Simulation summary

## Cu$_{2}$O(100) model of the Cu native oxide, with 5.6 bridging OH sites per nm², reaction Ru(EtCp)2 → C14H17Ru* + H* (by C-H scission, and then H2O leaves to the gas; Ru(EtCp)2 = bis(ethylcyclopentadienyl)ruthenium) at a full inhibitor layer of ethanol (bound by EtOH + OH* → C2H5O* + H2O; 5.6 per nm²), less one molecule per cell,, A = 1.43 nm² per cell
r2SCAN+rVV10 results
remark: not checked against measurements
final-state energy with products adsorbed, relative to reactants at infinite separation: 0.58 eV
energy of the separated products relative to the separated reactants: 0.87 eV

## BuPO3H2 adsorbed on bare α-MoO3(010), molecular adsorption, coverage 0.77 nm⁻²
ωB97M-V//r2SCAN+rVV10 results
remark: not checked against measurements
adsorbate binding energy E$_{b}$ (more negative = stronger binding): -0.85 eV

## adsorbate-free Ru(0001), O atom (bonded to 3 Ru of the surface) of reacted N2O (split into N2 (on Ru) and O (on Ru)), adsorbed at an areal density of 0.99/nm²
r2SCAN+rVV10 results
remark: other products may be lower
length of the shortest bond from oxygen to surface ruthenium: 1.98 Å
d$_{max}$(O–Ru) to the surface: 1.99 Å
height along the surface normal, measured from the adsorbate-free slab's topmost heavy atom: 1.2 Å

## an N vacancy near the interface of Si3N4 on the polar faces of GaN, 3.9 Å into the GaN from interface 1, the Ga face, (0001), of GaN against Si3N4, at a site bonded to 4 Ga
r2SCAN results
remark: one site in one model; the same calculation in HSE06 missed its lab check
E(+1/0) − E$_{V}$, with E$_{V}$ of GaN: 2.16 eV

## clean tungsten (110) surface, reaction [CH2O]* + Hf(NEtMe)4 → NEtMe* + [CH2O]Hf(NEtMe)3* (Hf(NEtMe)4 = tetrakis(ethylmethylamido)hafnium) at a full inhibitor layer of trimethoxy(propyl)silane (bound by Si(nPr)(OMe)3 → SiC5H13O2* + CH2O* + ½ H2; 2.0 per nm²), 1.48 nm² slab cell, gas phase at 10 Pa
transition-state theory on r2SCAN+rVV10 results
remark: not checked against measurements; other bonds change too; with estimated vibrations
base-10 logarithm of the Arrhenius A factor for reaction from the adsorbed precursor state in s⁻¹ at 250 °C: 9.4
base-10 logarithm of the unimolecular rate constant from the adsorbed state in s⁻¹ at 250 °C: -9.7

## monoclinic ordered Hf$_{0.5}$Zr$_{0.5}$O$_{2}$ (space group P2$_{1}$, monoclinic), C replacing Zr (CZr), ordered alloy
G0W0@r2SCAN + r2SCAN relaxation energies results
remark: the host's gap may be too narrow; not converged with the cell's size; not checked against measurements
(2-/3-) thermodynamic transition level above the valence band edge: 5.31 eV

## orthorhombic Rh$_{2}$Si(100) (space group Pnma, orthorhombic), outer planes as cut: Rh/Si/Si/Rh at depths of 0.0/0.3/0.7/1.0 Å, axes: 5.5 × 3.9 × 7.4 Å
RPBE//rev-vdW-DF2 results
remark: not checked against measurements
E$_{vac}$ − E$_{F}$: 4.5 eV

## gaseous SiH2(NMe3), name: dihydrido(trimethylamine)silicon
ωB97X-D3(BJ) results
distance from central Si to ligand H: 1.528 Å
Si–N interatomic distance: 2.017 Å
H-Si-H bond angle: 95 °
H–Si–N valence angle: 90 °